According to HSE06, S on N's site with added H near the interface of Al2O3 on GaN(0001) (interface 1 (Al₂O₃ on Ga-polar GaN(0001)), 4.1 Å into the GaN) (remark: one site in one model; its depth differs with its charge; not checked against measurements) has an E_bind(H) referenced to H interstitial 5.1 Å deep in GaN, E_F at valence-band maximum of GaN, positive for binding of 0.52 eV and a H binding energy, interstitial reference 5.1 Å into the GaN (positive = bound), E_F at the GaN midgap of 0.52 eV. At the HSE06 level, a Ga dangling bond with N_3 back-bonding and an added H, near the HfO₂-on-GaN(0001) interface (interface 1 (HfO₂ on Ga-polar GaN(0001)), 0.7 Å into the GaN) (remark: one site in one model; a lower structure may be missing; not checked against measurements) shows a H binding energy, interstitial reference 5.1 Å into the GaN (positive = bound), E_F at the GaN midgap of 0.27 eV and a dissociation energy to interstitial H 5.1 Å inside the GaN, Fermi level at the bottom of the GaN conduction band of 2.81 eV.